Calculated properties

Q: What does ωB97X-D3(BJ) give for gaseous TiO (name: titanium monoxide)?
A: The zero-point energy is 0.068 eV and the harmonic wavenumber is 1090 cm-1.

Q: What does PBEsol give for Ru_6 supported on hydroxylated α-Al2O3 (0001) with 15.3 bridging OH/nm² (lowest-energy structure found, unreacted with the surface) (remark: the same calculation in r2SCAN+rVV10 missed its lab check)?
A: The energy per atom relative to the bulk metal is 3.04 eV, the binding energy per atom against free atoms (positive if bound) is 4.73 eV, the energy to split into adsorbed clusters of 4 and 2 atoms is 6.03 eV and the energy to split into adsorbed clusters of 3 and 3 atoms is 7.61 eV.

Task: estimate the HSE06 result for the (V(O)–V(O)) defect complex in o-hafnium(IV) oxide in Pca21, #29 (charge +1, spin 1/2, on the O site with 3 Hf at a mean 2.10 Å and the O site with 4 Hf at a mean 2.18 Å, about C1 symmetry, nucleus: Hf with 6 O at 2.03 to 2.20 Å, 5.12 Å from the atom with the most spin) (remark: hardly checked against measurements for such a metal; the electron may be partly the host's own; the orbital term is left out, and may be large; the isotropic part lacks core polarization).
Answer: isotropic ¹⁷⁷Hf hyperfine coupling a 15.5 MHz and axial ¹⁷⁷Hf hyperfine coupling b (A∥ = a + 2b) 1.29 MHz

Task: estimate the ωB97X-D3(BJ) result for the reactant complex of the gas-phase oxygen transfer Ir(EtCp) + N2O → IrO(EtCp) + N2 (triplet electronic state).
Answer: N-O distance (bond that the reaction breaks) 1.21 Å, N-O Mayer bond order (bond that the reaction breaks) 1.68, Ir-O distance (bond that the reaction forms) 4.09 Å and Ir-O Mayer bond order (bond that the reaction forms) 0.08

Q: What does r2SCAN ΔSCF on r2SCAN+rVV10 geometries give for a C atom (bonded to 2 H, C and Al; one of 3 alike) of intact adsorbed AlEt3 on a-Si3N4 with 4.3 NH2/nm² and 4.3 NH/nm² (surface coverage 0.86 nm⁻²) (remark: not checked against measurements; one small patch, and a learned potential made the glass; the surface is metastable, as it has a lower form)?
A: The core-level C 1s binding-energy shift (relative to C bonded to 2 H, C and Al in gaseous AlEt3) is -2.49 eV, the initial-state part of the C 1s shift (relative to C bonded to 2 H, C and Al in gaseous AlEt3) is -1.51 eV and the final-state (screening) part of the C 1s shift (relative to C bonded to 2 H, C and Al in gaseous AlEt3) is -0.98 eV.

Q: What does PBE0-D3(BJ)/SMD//B3LYP-D4 with 12 explicit outer waters give for the aqueous half-reaction [Co(H2O)6]³⁺ + e⁻ ⇌ [Co(H2O)6]²⁺ (remark: the method's mean absolute error on like measurements is 0.19 V)?
A: The standard reduction potential vs SHE is 2.07 V.

Q: What does transition-state theory on rev-vdW-DF2//r2SCAN+rVV10 give for tricarbonyl(cycloheptatriene)molybdenum adsorbed on a full inhibitor layer of pyridine (bound by pyridine → C5H4N* + ½ H2; 4.6 per nm²) on bare molybdenum(110) (slab cell with a surface area of 1.54 nm²) (remark: not checked against measurements; with estimated vibrations)?
A: The log10 of the rate constant of molecular desorption in s⁻¹ (150 °C) is 12.9.

Task: estimate the rev-vdW-DF2 result for SiClI adsorption on Ni-terminated δ-Ni2Si(100), axes ordered b < a < c (remark: this method missed its lab check; an adsorbate has partly split).
Answer: formation energy (against HCl(g), SiH4(g), HI(g) and H2(g)) -3.49 eV

Task: estimate the optB88-vdW//rev-vdW-DF2 result for the reaction EtCpH* → (EtCp)* + H* on Co(0001) (EtCpH: 1-ethylcyclopentadiene) (remark: the same calculation in rev-vdW-DF2 missed its lab check).
Answer: activation barrier from the adsorbed reactant 0.35 eV and energy of the transition state relative to the gas-phase reactant -1.31 eV

Task: estimate the HSE06 (partly with r2SCAN force constants) + T-matrix and Boltzmann transport result for a Ca(In) center in ZnInGaO4 (IGZO) in R3m, #160 (ordered model, q = -1, n_def = 1×10²⁰ cm⁻³, without phonon-carrier scattering) (remark: the same calculation in r2SCAN missed its lab check on dopants that give free carriers; the defect's scattering is probably a little low; the real, disordered material conducts heat much less well).
Answer: mean phonon-defect scattering rate from the force-constant change alone (0.5 THz) 0.0040 ns⁻¹, mean phonon-defect scattering rate from the force-constant change alone (1 THz) 0.057 ns⁻¹, mean phonon-defect scattering rate from the force-constant change alone (1.5 THz) 0.27 ns⁻¹, mean phonon-defect scattering rate from the force-constant change alone (2 THz) 13 ns⁻¹, mean phonon-defect scattering rate from the force-constant change alone (3 THz) 25 ns⁻¹ and mean phonon-defect scattering rate from the force-constant change alone (4 THz) 15 ns⁻¹

Q: What does transition-state theory on HSE06-D3(BJ)//r2SCAN+rVV10 give for the reaction HfCpCl3 → Hf(C5H5)Cl2* + Cl* (with one of the surface's OH pulled off it and onto the Hf, so that the unit has no bond to the surface; HfCpCl3 = trichloro(cyclopentadienyl)hafnium) on native copper oxide modeled as Cu2O(100) with 5.6 bridging OH nm⁻² (1.43 nm² slab cell, gas phase at 10 Pa) (remark: r2SCAN+rVV10 missed its lab check on sticking probabilities; an approximate top, which may be no true saddle; includes a rearrangement of the surface; with estimated vibrations)?
A: The log10 of the rate constant of the reaction from the adsorbed state in s⁻¹ (250 °C) is 11.5.

Task: estimate the r2SCAN+rVV10 result for the reaction F(g) → F(surface) on initially bare CoSi2(111), ending in a Si-Co-Si trilayer, after adsorbing 3.6 F per nm² (1.10 nm² cell) (remark: not checked against measurements).
Answer: mean reaction energy (from zero up to this coverage) -5.00 eV

Q: What does ωB97M-V//ωB97X-D3(BJ) give for the gas-phase dissociative ionization e⁻ + MoS → Mo⁺ + S + 2 e⁻ (remark: not checked against measurements)?
A: The thermochemical threshold energy at 0 K is 10.56 eV.

Task: estimate the binary-encounter-Bethe (BEB) theory on Hartree-Fock orbitals with an ωB97M-V threshold result for gaseous GaMe(OMe) (name: methoxo(methyl)gallium) (remark: not checked against measurements).
Answer: electron-impact ionization rate coefficient (Maxwellian electrons, kT = 2 eV) 4.2e-16 m³/s, electron-impact ionization rate coefficient (Maxwellian electrons, kT = 3 eV) 2.6e-15 m³/s, electron-impact ionization rate coefficient (Maxwellian electrons, kT = 5 eV) 1.4e-14 m³/s and electron-impact ionization rate coefficient (Maxwellian electrons, kT = 10 eV) 7.1e-14 m³/s

Task: estimate the RPBE-D3//r2SCAN+rVV10 result for W(CO)6 adsorbed on bare MgO(100) (coverage 0.71 per nm², intact) (remark: not checked against measurements).
Answer: adsorption energy (negative if bound) -0.22 eV

Q: What does ωB97X-D3(BJ) give for the gas-phase reaction Hf(CH3O)(MeCp)2(CH3) + cyclo[NHSiH2NHSiH2] → Hf(NHSiH2NHSiH2CH3)(CH3O)(MeCp)2 (second reactant: a molecular model of a silazane ring of two Si; surface modeled: silicon nitride) (remark: a structure keeps a stray imaginary mode)?
A: The reaction entropy at 298 K and 1 bar is -178.7 J/(mol K) and the zero-point contribution to the reaction enthalpy is 8.7 kJ/mol.

Q: What does rev-vdW-DF2 give for SiBrCl3_ad → SiBrCl2_ad + Cl_ad on the (010) facet of ScSi terminated by both Sc and Si (axis lengths c < a < b) (remark: this method missed its lab check; it probably has a faster way to split; no saddle, as the path falls straight to the products; a reactant or product has no intact minimum)?
A: The energy of the proposed path's top relative to the gas-phase reactant is -0.48 eV.

Task: estimate the r2SCAN-D4//ωB97X-D3(BJ) result for the gas-phase electron–SiHCl2I collision process yielding the SiCl2I⁺ fragment ion, a neutral H atom and 2 free electrons (remark: not checked against measurements).
Answer: thermochemical threshold energy at 0 K 11.25 eV

Task: estimate the a collision-limit estimate on ωB97M-V//PBE0-D3(BJ) result for the gas-phase reaction BMe(NH2)2 → BMe(NH2) + NH2 (remark: not checked against measurements).
Answer: log10 of an upper bound on the high-pressure rate constant in s⁻¹ (200 °C) -40.6, log10 of an upper bound on the high-pressure rate constant in s⁻¹ (300 °C) -30.2 and log10 of an upper bound on the high-pressure rate constant in s⁻¹ (400 °C) -23.0

Task: estimate the CCSD(T)//PBE0-D3(BJ) result for the gas-phase reaction ZnCl(NEtMe) → ZnHCl + MeN=CHMe (remark: not checked against measurements).
Answer: activation enthalpy at 298 K (one step) 168.3 kJ/mol

Q: What does ωB97M-V//ωB97X-D3(BJ) give for gaseous GeCl2I (name: dichloroiodogermyl radical) (remark: not checked against measurements)?
A: The vertical ionization energy is 9.09 eV, the adiabatic ionization energy is 8.16 eV and the adiabatic electron affinity is 3.85 eV.

Q: What does HSE06-D3(BJ)//r2SCAN+rVV10 give for the reaction O-H* + InCl3 → O-InCl2* + HCl (first ligand exchange) on (101) surface of α-cristobalite SiO2 with 4.9 Q³ silanols per nm² (lateral cell size 1.63 nm²)?
A: The lowest unoccupied level of the slab (after the step, with any gaseous product gone, relative to vacuum) is -2.71 eV.

Q: What does r²SCAN give for an O vacancy with one H inside, in amorphous InZnO (cation ratio In:Zn = 1:1) (charge: 0, H–Zn bond: 1.68 Å, H–In bond: 2.04 Å, nearest O to H: 2.72 Å) (remark: a learned potential made the glass)?
A: The Bader charge of H is -0.46 e.

Task: estimate the harmonic transition-state theory on rev-vdW-DF2 result for the reaction CuI* + Si(CH3)3* → Cu* + SiI(CH3)3* on Cu(111) (remark: this method missed its lab check on barriers; close to its periodic image, so may depend on the cell's size; the saddle is only one stage's, and another may be higher; DFT didn't follow the whole path).
Answer: log10 of the forward rate constant in s⁻¹ (200 °C, per site at unit coverages) -2.0, log10 of the forward rate constant in s⁻¹ (300 °C, per site at unit coverages) 0.5, log10 of the forward rate constant in s⁻¹ (400 °C, per site at unit coverages) 2.3 and log10 of the backward rate constant in s⁻¹ (300 °C, per site at unit coverages) 6.6

Task: estimate the PBEsol result for wurtzite AlN with Hf on 12.5% of the cation sites and compensating vacancies on 4.17% of the cation sites (stress-free, one quasi-random Al40Hf6N48 cell, single domain) (remark: the same calculation in r2SCAN+rVV10 missed its lab check).
Answer: piezoelectric constant d33 16.1 pm/V, piezoelectric constant d31 -5.4 pm/V, piezoelectric constant d15 -2.6 pm/V and piezoelectric constant d33,f of a clamped film (along c) 10.97 pm/V

Task: estimate the r2SCAN with spin–orbit coupling result for Cu3Au-type Ir3Ti (cell and coordinates from the r²SCAN meta-GGA).
Answer: product ρλ of resistivity and mean free path (constant mean free path) 8.64 ×10⁻¹⁶ Ω m²

Q: What does r²SCAN give for interstitial H in amorphous In-Ga-Zn-O with an In:Ga:Zn atomic ratio of 2:1:3 (Δμ = 0 relative to ½H2, EF = CBM, sample 7 with 162 atoms) (remark: a learned potential made the glass; not checked against measurements; includes a lasting rearrangement of the glass)?
A: The formation energy at the most stable site (charge -1, as a hydroxyl beside two trapped electrons) is -0.34 eV.

Q: What does binary-encounter-Bethe (BEB) theory on Hartree-Fock orbitals with an ωB97M-V threshold give for gaseous BMe2(NEtMe) (name: (ethylmethylamino)dimethylborane) (remark: not checked against measurements)?
A: The peak total electron-impact ionization cross section is 17.9 Å² and the electron energy at the peak of the ionization cross section is 76 eV.

Task: estimate the B2GP-PLYP-D3(BJ)//ωB97X-D3(BJ) result for the reaction HfF2(OH)(g) + e⁻ → HfF(OH)(g) + F⁻(g) (remark: not checked against measurements).
Answer: thermochemical threshold energy at 0 K 3.30 eV

Q: What does HSE06 give for H_i near the a-HfO2/a-In2O3 interface (amorphous In2O3 layer, 2.1 Å away from interface 2, bonded to 1 oxygen when the charge is +1 and to 1 indium when it is -1) (remark: one site in one model; shallow levels aren't counted)?
A: The stable charge across the gap of amorphous In2O3 is 1 e.

Q: What does rev-vdW-DF2//r2SCAN+rVV10 give for the reaction Si2H6(g) + H* → SiH3* + SiH4(g) (exchange with a surface group; the molecule's Si atom gives one of its own H atoms to the leaving group, and takes the surface's) at a surface Si atom at a step's edge on H-covered Si(001)-2×1 with unrebonded SB steps (lateral cell area of 4.73 nm²) (remark: not checked against measurements)?
A: The activation barrier (from the adsorbed state) is 1.63 eV, the transition-state energy (relative to the separated reactants) is 1.32 eV, the reverse barrier (from the adsorbed products) is 1.69 eV and the overall barrier (largest rise from any state to a later one, desorption included) is 1.63 eV.

Task: estimate the r2SCAN+rVV10//rev-vdW-DF2 result for AlCl3F* → AlCl3* + F* on Al/Ir-terminated IrAl(110) (remark: this method puts whole depositions too far uphill).
Answer: reaction energy (each species adsorbed separately) 0.51 eV